HSE06 gives the (010) surface of ScGaN2 (Cm) (8.4 Å film) a calculated band gap of 2.69 eV.
r2SCAN+SOC predicts that the (110) surface of SrMg2Au (Cmcm) (16.4 Å film) (remark: doubtful) has a density of states within about 0.2 eV of the Fermi level of 0.613 states/eV per atom.
r²SCAN predicts that a 2D sheet of Pb2CdO2I2 has a lattice constant a of 4.039 Å, a lattice constant b of 12.59 Å and a height between the outermost atoms of 4.503 Å.
PBEsol predicts that the (100) surface of LaRh4Ge2 (P42/mnm) (11.6 Å film) has a surface energy of 1.95 J/m².
r²SCAN predicts that Sc4IrNiCu2 (R-3m) has a lattice constant a of 4.535 Å and a lattice constant c of 22.23 Å.
WC predicts that the (001) surface of BaIrIn2 (Cmcm) (16.1 Å film) has a work function of 3.59 eV.
optPBE-vdW predicts that chlorine replacing fluorine (6-fold site) in Cs2RbTiF6 (I4/m) (1 in 18) (remark: doubtful: it includes the strain energy of another functional's geometry) has a substitution energy of 2.11 eV.
HSE06 predicts that BeAg2Cl4 (I-42m) has a calculated band gap of 4.24 eV.